DFT results

With r2SCAN+rVV10, we obtain for SiCl₄ adsorbed on the clean La₂O₃(0001) surface of the hexagonal phase (associative (non-dissociative) adsorption at 0.83 nm⁻²) (remark: at best metastable, as a reacted form is lower in r2SCAN+rVV10) a minimum Cl-La distance between adsorbate Cl and surface La of 3.02 Å, a minimum Si-O distance between adsorbate Si and surface O of 1.68 Å and a maximum adsorption-induced Si–Cl bond length change of 0.155 Å.